DFT results

Formula; System; Method; Remark; Φ (with adsorbate) [eV]
pristine Co(0001); adsorbed product of the step O2 → O* + O* (O2 dissociates at its O-O bond), adsorbed at an areal density of 1.19/nm²; r2SCAN on r2SCAN+rVV10 geometries; the product may have lower forms; 5.35
pristine Pt(111); adsorbed product of the step NH2* → NH* + H* (earlier: NH2 is adsorbed alone), adsorbed at an areal density of 0.94/nm²; r2SCAN on r2SCAN+rVV10 geometries; "the program warned about the relaxation's electronic state; the product may have lower forms"; 5.34
bare W(110); adsorbed product of the step NMe2* → MeN=CH2* + H* (earlier: NMe2 is adsorbed alone), coverage 0.88 per nm²; r2SCAN on r2SCAN+rVV10 geometries; the product may have lower forms; 4.26
Ru(0001), with a quarter layer of O in hcp hollows (2×2); intact adsorbed TiBr4, coverage 0.99 per nm²; r2SCAN on r2SCAN+rVV10 geometries; "partly dissociated, with a bond stretched by over 18%; at best metastable, as a reacted form is lower; a bond of the surface opens"; 5.41
bare TiN(100); intact adsorbed MoOCl4, coverage 0.86 per nm²; r2SCAN on r2SCAN+rVV10 geometries; "partly dissociated, with a bond stretched by over 18%; may be in another magnetic state"; 5.12
bare (001) surface of C54-TiSi2; reacted TaF5 (split into F4Ta (on Si and Ti) and F (on Ti)), adsorbed at an areal density of 0.64/nm²; r2SCAN on r2SCAN+rVV10 geometries; "the thin slab distorts; the surface is metastable, as it has a lower form; other products may be lower"; 4.55